DFT results

Within r2SCAN, tetragonal Cu$_{2}$CeSi$_{2}$ (space group #139) is found to have a n(Si 3p) per atom summed over filled states of 3.1 and an occupied Si 3p band center relative to the Fermi level of -3.35 eV.

cubic TiMn$_{2}$Sb (space group #225) was studied in r2SCAN, where its n(Sb 5p) per atom summed over filled states equals 3.9 and its occupied Sb 5p band center relative to the Fermi level equals -4.79 eV.

tetragonal Mo$_{2}$PrSi$_{2}$C (space group #123) was studied in r2SCAN, where its n(C 2p) per atom summed over filled states equals 3.1 and its occupied C 2p band center relative to the Fermi level equals -4.28 eV.

Y8NiSe3S4 (space group R-3m) was studied in r2SCAN, where its n(Y 4d) per atom summed over filled states equals 2.2, its n(Ni 3d) per atom summed over filled states equals 8.8, its occupied Ni 3d band center relative to the Fermi level equals -2.12 eV, its n(Se 4p) per atom summed over filled states equals 4.6, its occupied Se 4p band center relative to the Fermi level equals -4.93 eV and its n(S 3p) per atom summed over filled states equals 4.7.

monoclinic Ti$_{5}$P$_{2}$ (space group #15) was studied in r2SCAN, where its n(Ti 3d) per atom summed over filled states equals 3.0, its occupied Ti 3d band center relative to the Fermi level equals -1.63 eV, its n(P 3p) per atom summed over filled states equals 3.8 and its occupied P 3p band center relative to the Fermi level equals -4.47 eV.

monoclinic CoBaGe (space group #12) was studied in r2SCAN, where its n(Ba 5p) per atom summed over filled states equals 6.0, its occupied Ba 5p band center relative to the Fermi level equals -13.99 eV, its n(Co 3d) per atom summed over filled states equals 7.9, its occupied Co 3d band center relative to the Fermi level equals -2.00 eV, its n(Ge 4s) per atom summed over filled states equals 1.6 and its occupied Ge 4s band center relative to the Fermi level equals -8.53 eV.

tetragonal PdZr$_{2}$H$_{2}$ (space group #139) was studied in r2SCAN, where its n(Zr 4d) per atom summed over filled states equals 3.0, its occupied Zr 4d band center relative to the Fermi level equals -2.67 eV, its n(Pd 4d) per atom summed over filled states equals 9.2, its occupied Pd 4d band center relative to the Fermi level equals -3.83 eV, its n(H 1s) per atom summed over filled states equals 1.1 and its occupied H 1s band center relative to the Fermi level equals -6.22 eV.

Within r2SCAN+rVV10, orthorhombic SnTlPS$_{4}$ (space group #33) is found to have a n(P 3p) per atom summed over filled states of 2.8, a n(S 3p) per atom summed over filled states of 4.5 and a centre of gravity of the occupied S 3p states with respect to the top of the valence band of -2.86 eV.

orthorhombic GaCu$_{3}$Pt$_{2}$ (space group #25) was studied in r2SCAN, where its n(Pt 5d) per atom summed over filled states equals 9.1, its occupied Pt 5d band center relative to the Fermi level equals -3.43 eV, its n(Cu 3d) per atom summed over filled states equals 9.8, its occupied Cu 3d band center relative to the Fermi level equals -2.68 eV, its n(Ga 4s) per atom summed over filled states equals 1.2 and its occupied Ga 4s band center relative to the Fermi level equals -7.71 eV.

Within r2SCAN, rhombohedral KBH$_{4}$ (space group #166) is found to have a n(K 3p) per atom summed over filled states of 6.0, a centre of gravity of the occupied K 3p states with respect to the top of the valence band of -10.79 eV, a n(B 2p) per atom summed over filled states of 2.9, a centre of gravity of the occupied B 2p states with respect to the top of the valence band of -0.56 eV, a n(H 1s) per atom summed over filled states of 1.0 and a centre of gravity of the occupied H 1s states with respect to the top of the valence band of -1.74 eV.

Within r2SCAN, orthorhombic Al$_{3}$Zn$_{3}$Nb$_{2}$ (space group #47) is found to have a n(Nb 4d) per atom summed over filled states of 5.0, an occupied Nb 4d band center relative to the Fermi level of -2.65 eV, a n(Zn 3d) per atom summed over filled states of 9.9, an occupied Zn 3d band center relative to the Fermi level of -7.98 eV, a n(Al 3p) per atom summed over filled states of 2.5 and an occupied Al 3p band center relative to the Fermi level of -4.21 eV.

trigonal ULi$_{4}$K$_{2}$O$_{6}$ (space group #164) was studied in r2SCAN, where its n(K 3p) per atom summed over filled states equals 5.9, its centre of gravity of the occupied K 3p states with respect to the top of the valence band equals -12.51 eV, its n(U 6d) per atom summed over filled states equals 1.9, its centre of gravity of the occupied U 6d states with respect to the top of the valence band equals -3.23 eV, its n(U 5f) per atom summed over filled states equals 2.5 and its centre of gravity of the occupied U 5f states with respect to the top of the valence band equals -1.67 eV.

Within r2SCAN, monoclinic Zr$_{2}$MgS$_{4}$ (space group #10) is found to have a n(Zr 4d) per atom summed over filled states of 2.9, a n(S 3p) per atom summed over filled states of 4.8 and an occupied S 3p band center relative to the Fermi level of -4.41 eV.

monoclinic InMnCa$_{2}$O$_{5}$ (space group #4) was studied in r2SCAN+U, where its n(Mn 3d) per atom summed over filled states equals 5.0, its centre of gravity of the occupied Mn 3d states with respect to the top of the valence band equals -3.23 eV, its n(In 5s) per atom summed over filled states equals 0.6, its centre of gravity of the occupied In 5s states with respect to the top of the valence band equals -5.49 eV, its n(In 5p) per atom summed over filled states equals 0.7 and its centre of gravity of the occupied In 5p states with respect to the top of the valence band equals -3.72 eV.

Within r2SCAN, BaCuAuP (space group P4/nmm) is found to have a n(Ba 5p) per atom summed over filled states of 6.0, an occupied Ba 5p band center relative to the Fermi level of -13.58 eV, a n(Cu 3d) per atom summed over filled states of 9.7, an occupied Cu 3d band center relative to the Fermi level of -3.07 eV, a n(Au 5d) per atom summed over filled states of 9.8 and an occupied Au 5d band center relative to the Fermi level of -4.32 eV.

Within r2SCAN+rVV10, trigonal Ti$_{8}$MgS$_{16}$ (space group #164) is found to have a n(Ti 3d) per atom summed over filled states of 2.7, a n(S 3p) per atom summed over filled states of 4.6 and an occupied S 3p band center relative to the Fermi level of -3.59 eV.